First-principles data

HSE06 + one-dimensional multiphonon theory predicts that a carbon atom occupying a sulfur lattice site (CS) in 2H-WS2 (N↑ − N↓ equivalent to 0 μB at q = 0 and 1 μB at q = -1) (remark: from an extrapolated curve; other routes probably dominate; such values missed their lab check badly, and real capture can be far faster) has a hole trapping coefficient at room temperature via direct multiphonon emission, trap charge state -1 prior to capture of 1.2e-10 cm³/s and an E_a(σ_p) near 300 K, q = -1 before capture of 0.09 eV.